Calculated properties

anatase TiO2 in I41/amd, Na on Ti's site; DFT-r2SCAN (remark: this charge state isn't settled); d_NN(Na–O) at q = 0 2.02 angstrom; Δr(Na) from the lattice site, q = 0 0.14 angstrom
HfZrO4 in P-1, Na on Zr's site, an ordered alloy; DFT-r2SCAN (remark: this charge state isn't settled); d_NN(Na–O) at q = +1 2.05 angstrom; Δr(Na) from the lattice site, q = +1 0.71 angstrom; d_NN(Na–O) at q = -1 2.18 angstrom; Δr(Na) from the lattice site, q = -1 0.21 angstrom; d_NN(Na–O) at q = -2 2.21 angstrom; Δr(Na) from the lattice site, q = -2 0.06 angstrom
paratellurite (O2Te), Na(i) center; DD-RSH-CAM; d_NN(Na–O) at q = +1 2.11 angstrom
corundum-type Ga2O3, Na(i) center; DFT-HSE06; d_NN(Na–O) at q = +1 2.10 angstrom
tetragonal BaO3Ti, Na(i) center; DFT-HSE06 (remark: the perfect host is probably unstable at 0 K); d_NN(Na–O) at q = +1 2.06 angstrom
rutile GeO2, Na(i) center; DFT-r2SCAN; d_NN(Na–O) at q = +1 1.93 angstrom
MgAl2O4 spinel in Fd-3m, Na on Mg's site; DFT-r2SCAN; d_NN(Na–O) at q = 0 2.06 angstrom; Δr(Na) from the lattice site, q = 0 0.03 angstrom